Crystal & Case & Functional & Remark & Change in electron barrier height, ΔΦ$_B$,n (positive = higher EWF) [eV] \\
\hline
H interstitial in an a-HfO$_2$/a-SiO$_2$ stack sandwiched between TiN(001) electrodes, with an excess of 1.7 O atoms per nm² & 4.0 Å from the electrode's outer plane at interface 1 (with the amorphous HfO2), in the amorphous HfO2, 8.6×10¹³ per cm² & DFT (r2SCAN) & one site in one model; includes a wider rearrangement of the stack; another form of the defect shifts it differently; only its sign was checked against measurements & 0.00 \\
interstitial O in a TiN(001)/a-Al$_2$O$_3$/TiN(001) stack & in the electrode, 2.1 Å from interface 1, 8.6×10¹³ cm⁻² & LAK & one site in one model; the defect moves or rebonds away from this site; includes a wider rearrangement of the stack; only its sign was checked against measurements & -0.08 \\